DFT results

Crystal & Space group & System & Method & Remark & Result \\
\hline
Mg/Zr co-doped zinc-blende GaN (4.17% Mg and 4.17% Zr, as fractions of cation sites) & - & zero pressure, one Ga$_{44}$Mg$_2$Zr$_2$N$_{48}$ SQS & GGA-PBEsol & not checked against measurements & a lattice parameter 4.527 Å \\
Cl-terminated Si(001)-(2×1) under −3.0% in-plane strain & - & reaction H2(g) + Cl* → H* + HCl(g) (exchange with a surface group; the two bonds swap partners) at a surface Si atom, surface supercell of 2.22 nm² & transition-state theory on ωB97M-V//r2SCAN+rVV10 with a CCSD(T) cluster correction & not checked against measurements & log10 of the number of barrier crossings per second per free site from the gas at 1 Torr, 400 °C -13.9; log10 of the number of barrier crossings per second per free site from the gas at 1 Torr, 600 °C -9.7; log10 of the number of barrier crossings per second per free site from the gas at 1 Torr, 800 °C -7.1; log10 of the number of barrier crossings per second per free site from the gas at 1 Torr, 1000 °C -5.3 \\
WSi2 & - & step along [1-11] on the (110) surface, C11b structure, unreconstructed, one layer high, from the vicinal (2 1 -1) surface with terraces 5.9 Å wide, third lowest-energy edge termination in PBEsol at midway chemical potentials, whose least coordinated atom is W with 5 neighbours, with 1 fewer Si atom per period than the crystal and its terraces would have & r2SCAN+rVV10 on rescaled PBEsol geometries & such dipoles came out smaller than the few measured ones & step-induced dipole moment μ per edge repeat (μ > 0 lowers the work function) 0.377 D \\
CH$_2$CHCH$_2$* on Co/Si-terminated CoSi(100) with Si* preadsorbed at 13.7 nm⁻² & - & A = 1.17 nm² & rev-vdW-DF2 & this method missed its lab check on clean surfaces; the surface itself rearranges; the layer rearranges into a higher form than its reference, and a lower one may exist & E$_{form}$ using CH$_4$ gas and H$_2$ gas as references 1.53 eV; adsorption energy relative to that on the clean surface (positive = destabilized) -0.30 eV \\
borophosphosilicate glass with three B and two P to 14 Si (modelled as Si28B6P4O75) & - & reaction Si-O + H2O → Si-OH + H-O of one molecule with one Si-O bond, at one 1.62 Å bond picked for a low transition state, with the attacked Si bonded to 4 O, and the leaving O to 2 Si at an angle of 133° to the bond & r2SCAN on r2SCAN+rVV10 geometries & barely checked against measurements; the glass is a bond-switching model; probably about 0.2 eV too low, to judge by coupled cluster on molecules & ΔE‡ (relative to the separated gas molecule and glass) 0.52 eV; activation energy relative to the molecule's lowest-energy state next to the bond 1.30 eV \\
Lu1 Ni1 Pb1 & P$\bar{6}$2m & after r2SCAN structural relaxation & GGA-PBEsol & - & areal ballistic conductance for transport normal to the (0001) plane 0.514 ×10¹⁵ S/m²; areal ballistic conductance for transport normal to the (10$\bar{1}$0) plane 0.191 ×10¹⁵ S/m²; areal ballistic conductance for transport normal to the (11$\bar{2}$0) plane 0.187 ×10¹⁵ S/m²; areal ballistic conductance for transport normal to the (10$\bar{1}$1) plane 0.465 ×10¹⁵ S/m² \\
rutile germanium dioxide & - & Ti$_{\mathrm{Ge}}$ defect, lowest-energy configuration for each charge state & r²SCAN & not checked against measurements & relaxation volume of the defect with charge 0 3.5 Å^3; rate of change of formation energy with (001) in-plane biaxial tensile strain at charge 0 -58 meV/%; strain derivative of the defect formation energy under uniaxial tension along [100], charge state 0 -15 meV/% \\
gas-phase reaction Al(CH2CHCH2)(CH3)2 → Al(CH3)2 + CH2CHCH2 & - & - & a collision-limit estimate on ωB97M-V//PBE0-D3(BJ) with Lindemann falloff & not checked against measurements & log10 of the upper limit to the rate constant in s⁻¹ at 300 °C in 100 Pa of N$_2$ -8.3 \\
Ni_i in a-SiCN:H ([H] = 39 at.%) & - & mean over the most stable site of each cell & PBEsol on r2SCAN geometries & not checked against measurements; the glass is a bond-switching model; this method may prefer other sites; charge or spin leaves the guest in some cells; inside a band & ε(3+/2+) − E$_v$ -1.16 eV \\
4H-SiC & P63mc & O on C's site next to a vacancy of Si, 4H polytype, charge -1, spin 1/2, on the hexagonal site of C and the quasi-cubic site of Si, about C1 symmetry, nucleus: C with 3 Si at 1.78 to 1.80 Å, 3.33 Å from the atom with the most spin & r2SCAN on HSE06 geometries & - & net spin within the atom's Voronoi cell 0.050 electrons \\
gas-phase reaction Sn(SiH3)4 → Sn(SiH3)3 + SiH3 & - & - & a collision-limit estimate on r2SCAN-D4//PBE0-D3(BJ) & not checked against measurements & upper bound on log10(k∞/s⁻¹) at 200 °C -8.1; upper bound on log10(k∞/s⁻¹) at 300 °C -3.3; upper bound on log10(k∞/s⁻¹) at 400 °C 0.0 \\
Ru segregated at the Σ5 (210)[001] symmetric tilt grain boundary in fcc Ir & - & one segregated atom for every 0.83 nm² of boundary & r²SCAN & only its sign was checked against measurements; the fracture surfaces are metastable & Rice-Wang embrittlement energy per solute atom, signed negative for embrittlers and positive for cohesion enhancers, solute at its lowest-energy site on either fracture surface -0.03 eV; Δ(2γ_int), solute at its most stable site on either fracture surface -0.01 J/m2 \\
amorphous In-Ga-Zn-O (In:Ga:Zn = 2:2:1) & - & O atom (bonded to 2 In, 1 Ga and 1 Zn at 1.83 to 2.42 Å), defect-free quenched configuration #5 & HSE06 on r2SCAN geometries & such values missed their lab check; a learned potential made the glass & nuclear quadrupole coupling constant C_Q of ¹⁷O 3.04 MHz \\
Ge4 La3 Li4 & Immm & r2SCAN-optimized geometry with lattice parameters a < b < c & LAK & - & (ρ₀λ)_a, constant mean free path 23.3 ×10⁻¹⁶ Ω m²; (ρ₀λ)_b, constant mean free path 64.8 ×10⁻¹⁶ Ω m²; ρλ along the c axis at constant λ 40.4 ×10⁻¹⁶ Ω m²; ρλ (constant λ, from direction-averaged σ) 36.1 ×10⁻¹⁶ Ω m² \\
gas-phase dissociative ionization e⁻ + Hf(NMe2)(OEt) → Hf(NMe2) + OEt⁺ (rearranged) + 2 e⁻ & - & - & PBE0-D3(BJ)//ωB97X-D3(BJ) & not checked against measurements & E$_{th}$ (thermochemical, 0 K) 11.36 eV \\
Cu & Fm-3m & in compression along [111], other stresses relaxed & RPBE & not checked against measurements; in r2SCAN an instability sets in before the peak & ideal compressive strength (first maximum of the true stress) 24.1 GPa; engineering compressive strain at the ideal compressive strength 16 % \\